{"formula": "unsupported 8-cation-layer Hf0.5Zr0.5O2 (100) slab cleaved from the tetragonal P42/nmc phase", "case": "bare slab with cations ordered in alternating Hf and Zr planes, Miller indices for a 3.6 × 3.6 × 5.2 Å cell", "xc": "r²SCAN on r²SCAN+rVV10 geometries", "remark": "not checked against measurements", "relative energy of the parent bulk polymorph, referenced to bulk monoclinic P21/c [meV per cation]": 113.7}
{"formula": "amorphous Si2N2O with 1.7 NH2, 3.4 OH and 3.4 NH per nm²", "case": "SnCl4 adsorbed, 1.18 nm² cell", "xc": "transition-state theory on rev-vdW-DF2//r²SCAN+rVV10", "remark": "not checked against measurements; one patch of a glass that a learned potential made; the slab has a lower form", "activation energy for molecular desorption from the Arrhenius equation at 250 °C [eV]": 0.98, "common logarithm of k_des in s⁻¹ for the molecularly adsorbed species leaving intact at 150 °C": 6.7, "common logarithm of k_des in s⁻¹ for the molecularly adsorbed species leaving intact at 250 °C": 9.0, "common logarithm of k_des in s⁻¹ for the molecularly adsorbed species leaving intact at 350 °C": 10.5, "common logarithm of k_des in s⁻¹ for the molecularly adsorbed species leaving intact at 450 °C": 11.5}
{"formula": "cubic Mo", "sg": "Im-3m", "case": "bound vacancy–carbon pair, C coordinated by 5 Mo", "xc": "DFT (r2SCAN)", "smallest ħω of the three localized C modes in a rigid host lattice [meV]": 60, "second-lowest of the three local vibrational mode energies of C (host atoms fixed) [meV]": 71, "highest of the three localised-mode energies of carbon (frozen host) [meV]": 71}
{"formula": "amorphous Al2O3 with 7.2×10¹⁴ OH/cm²", "case": "reaction [C6H6N]* + W(CO)6 → [C6H6N]W(CO)5* + CO at a full inhibitor layer of aniline (bound by aniline + OH* → C6H6N* + H2O; 4.5 per nm²), less one molecule per cell,, 1.11 nm² periodic slab, gas held at 10 Pa", "xc": "transition-state theory on optB88-vdW//r²SCAN+rVV10", "remark": "not checked against measurements; one patch of a glass that a learned potential made; the slab has a lower form; with estimated vibrations", "log10 of the net turnover frequency in s⁻¹ at 150 °C, neglecting competing reactions": -15.7, "log10 of the net turnover frequency in s⁻¹ at 250 °C, neglecting competing reactions": -12.8, "log10 of the net turnover frequency in s⁻¹ at 350 °C, neglecting competing reactions": -10.9}
{"formula": "molybdenum cluster containing 6 atoms, supported on copper(100)", "xc": "r²SCAN+rVV10", "remark": "this method missed its lab check; reactions weren't searched for, so a lower one may exist", "energy of the surface-bond-breaking configuration relative to the lowest-energy intact configuration [eV]": -0.03}
{"formula": "gaseous NiH(EtCp)", "xc": "ωB97M-V//ωB97X-D3(BJ)", "ground-state spin multiplicity": 3}
{"formula": "rutile O2Sn", "case": "N-on-O substitution, charge 0, spin 1/2, about C2v symmetry, nucleus: O with 3 Sn at 2.06 to 2.07 Å, 2.93 Å from the atom with the most spin, mean of 4 alike, the higher in isotropic coupling's size of 2 such", "xc": "r²SCAN on HSE06 geometries", "remark": "in a test radical the isotropic part was over 25% off the all-electron value", "a_iso(¹⁷O) [MHz]": -2.95, "¹⁷O dipolar hyperfine coupling T (A∥ = a_iso + 2T) [MHz]": -2.84}
{"formula": "amorphous InGaZnO4 of low density (4.75 g/cm³)", "case": "Zn atom (bonded to 4 O; 3.87 Å from the defect) at an O vacancy holding one H (charge -1; as H on metal; the missing O was bonded to 2 In and 1 Ga; nearest metals Ga at 1.8 Å, In at 2.2 Å, Zn at 2.7 Å, Ga at 3.0 Å and In at 3.2 Å)", "xc": "DFT (r2SCAN)", "remark": "not checked against measurements; a learned potential made the glass; it may ionize in a larger cell; metals trap two of the electrons, and in HSE06 such forms are almost never as stable as charge +1; without the cell's charged background, about 0.2 eV higher per unit of positive charge; with the core hole its sign may differ", "Zn 1s XPS binding energy shift (initial-state approximation) referenced to the mean of all Zn sites in the defect-free film [eV]": -0.36, "initial-state zinc 1s core-electron binding energy minus that of the same atom without the defect [eV]": -0.66}